Computed values

r2SCAN gives hafnium palladium nitride (Hf2PdN) in R3m, no. 160 a bulk resistivity at room temperature of 65 micro-ohm cm.

r2SCAN predicts that titanium tantalum aluminum carbide (Ti2TaAlC2) in P6_3mc, no. 186 has a bulk resistivity at room temperature of 30 micro-ohm cm.